[RPBE//rev-vdW-DF2] reaction Ir(C2H4)2(Cp)* → Ir(C2H4)2* + (Cp)* on Ir(111) precovered with 1.2 (Cp) per nm², 1.61 nm² cell (remark: DFT didn't follow the whole path; the reactant is unbound in this method, so this means little): activation barrier from the adsorbed reactant = 1.63 eV
[RPBE//rev-vdW-DF2] the reaction Ru(CH3)Cp(CO)2* → Ru(cyclo[CCHCHCHCH])(CH3)(CO)2* + H* on Ru(0001) precovered with 6.3 CH3 per nm², 1.59 nm² cell (remark: the layer rearranges into a higher form than its reference, and a lower one may exist; the search may have missed a lower arrangement of the layer; the reactant is unbound in this method, so this means little): activation barrier from the adsorbed reactant = 0.72 eV
[RPBE//rev-vdW-DF2] reaction Rh(cod)(Cp)* → Rh(cyclo[CCHCHCHCH])(cod)* + H* on Rh(211) precovered with 7.9 O per nm², 1.78 nm² cell, cod: 1,5-cyclooctadiene (remark: the surface itself rearranges; the layer rearranges into a higher form than its reference, and a lower one may exist; an adsorbate's ring lies on the surface, and has nearly left its metal; the reactant is unbound in this method, so this means little): activation barrier from the adsorbed reactant = 0.74 eV
[rev-vdW-DF2] SiH4* → SiH3* + H* on Ni/Si-terminated NiSi(111) with 1.9 Me-amd per nm², 1.54 nm² cell, Me-amd: N,N'-dimethylacetamidinate (remark: this method missed its lab check on clean surfaces' barriers; an adsorbed state may be short-lived; the search may have missed a lower arrangement of the layer): activation barrier from the adsorbed reactant = 0.31 eV
[optB88-vdW//rev-vdW-DF2] reaction NH* → H* + N* on Al/Cu-terminated θ-CuAl2(101) (remark: the same calculation in rev-vdW-DF2 missed its lab check): activation barrier from the adsorbed reactant = 1.30 eV
[optB88-vdW//rev-vdW-DF2] reaction Al(EtCp)(CH3)* → Al(EtCp)* + CH3* on Al/Ru-terminated RuAl(110) (remark: the same calculation in rev-vdW-DF2 missed its lab check; an adsorbate's ring lies on the surface, and has nearly left its metal): activation barrier from the adsorbed reactant = 0.57 eV
[RPBE//rev-vdW-DF2] reaction Mo(PhMe)2* → Mo(PhMe)* + PhMe* on Mo(110) precovered with 9.1 NH per nm², 1.75 nm² cell (remark: the layer has a lower arrangement that the search missed; the path may rise further; only an estimate, as no saddle converged; the reactant is unbound in this method, so this means little): activation barrier from the adsorbed reactant = 0.57 eV
[RPBE//rev-vdW-DF2] the reaction SiCl4* → SiCl3* + Cl* on Si-terminated CoSi2(111) precovered with 1.8 PF3 per nm², 1.12 nm² cell (remark: the reactant is unbound in this method, so this means little): activation barrier from the adsorbed reactant = 1.63 eV
[optB88-vdW//rev-vdW-DF2] the reaction AlH(Me-amd)* → Al(Me-amd)* + H* on Al-terminated NiAl(100), Me-amd: N,N'-dimethylacetamidinate (remark: the same calculation in rev-vdW-DF2 missed its lab check): activation barrier from the adsorbed reactant = 0.85 eV
[rev-vdW-DF2] reaction Cu(cyclo[CH2CH2CHCHCH2CHCHCH])* → Cu* + cyclo[CH2CH2CHCHCH2CHCHCH]* on Al/Cu-terminated η2-CuAl(001) (axes b < c < a) (remark: this method missed its lab check; the saddle has no imaginary mode on a rigid slab): activation barrier from the adsorbed reactant = 0.25 eV
[RPBE//rev-vdW-DF2] reaction Hf(CH3O)(MeCp)2(CH3)(NH3)* → Hf(CH3O)(MeCp)2(CH3)* + NH3* on Hf/N-terminated HfN(100) (remark: the barrier may be far too high, as the path may not begin at the reactant's lowest pose; only an estimate, as no saddle converged): activation barrier from the adsorbed reactant = 0.60 eV
[r2SCAN+rVV10//rev-vdW-DF2] reaction Si2H6* → 2 SiH3* on Co/Si-terminated CoSi(100) precovered with 1.3 iPr-amd per nm², 1.56 nm² cell, iPr-amd: N,N'-diisopropylacetamidinate (remark: the same calculation in rev-vdW-DF2 missed its lab check on clean surfaces' barriers; it may split as it lands; the barrier may be too high, as the path starts above the reactants' lowest state; the slab's lower magnetic state isn't used): activation barrier from the adsorbed reactant = 1.22 eV